Simulation summary

- W3Ta [Fm-3m, no. 225]: PET-OMat-S (machine-learned potential) formation energy -0.08 eV per atom
- Sb4TeSe [P-3m1, no. 164]: PBEsol volume 28.7 Å³ per atom
- zinc-blende CdTe [F-43m, no. 216], +1% uniaxial strain along [111], other dimensions held: B3LYP calculated band gap 1.84 eV [lab value: unstrained CdTe (F-43m): band gap = 1.45 eV (bulk)]
- rock-salt NaBr [Fm-3m, no. 225]: PBEsol calculated smallest direct gap 4.061 eV [lab value: band gap = 7.5 eV (NaCl structure)]
- AgCuIn4 [I422], +3% uniaxial strain along [001]: r²SCAN+D3(BJ) volume 20.6 Å³ per atom
- Ti5Ge3 [P63/mcm, no. 193], -2% uniaxial strain along [1-100]: PBEsol lattice constant a 7.403 Å, lattice constant c 5.160 Å, density 6.114 g/cm³, mean distance to the nearest neighbour 2.552 Å, shortest distance from Ti to its first shell of neighbours 2.530 Å, longest distance from Ti to its first shell of neighbours 3.266 Å [lab value: unstrained Ti5Ge3 (Mn5Si3 type (D8_8), P63/mcm): a = 7.552, c = 5.234 Å (X-ray diffraction)]
- rock-salt YAs: revPBE density of states within about 0.2 eV of the Fermi level 0.111 states/eV per atom
- La2Se2HI [Pmm2], +1% biaxial strain in the (100) plane: PBEsol lattice constant a 3.990 Å, lattice constant b 4.138 Å, lattice constant c 9.752 Å, density 5.813 g/cm³, mean distance to the nearest neighbour 2.688 Å, shortest distance from La to its first shell of neighbours 2.260 Å